We ran r2SCAN+rVV10 on Cs$_3$H$_4$In$_2$ in No. 15 and found that its In 5s PDOS at E$_F$ (states/eV/In atom) is 0.073, its In 5p PDOS at E$_F$ (states/eV/In atom) is 0.60 and its H 1s PDOS at E$_F$ (states/eV/H atom) is 0.009.
When TiVW in No. 129 is calculated with r²SCAN, the Ti 3d PDOS at E$_F$ (states/eV/Ti atom) is 0.97, the V 3d PDOS at E$_F$ (states/eV/V atom) is 1.22 and the W 5d PDOS at E$_F$ (states/eV/W atom) is 0.70.
When MoCoIr2 in Cmcm is calculated with r²SCAN, the Mo 4d PDOS at E$_F$ (states/eV/Mo atom) is 0.64, the Co 3d PDOS at E$_F$ (states/eV/Co atom) is 0.43 and the Ir 5d PDOS at E$_F$ (states/eV/Ir atom) is 0.40.
When NbTa$_5$ in No. 65 is calculated with r²SCAN, the Ta 5d PDOS at E$_F$ (states/eV/Ta atom) is 1.09 and the Nb 4d PDOS at E$_F$ (states/eV/Nb atom) is 1.07.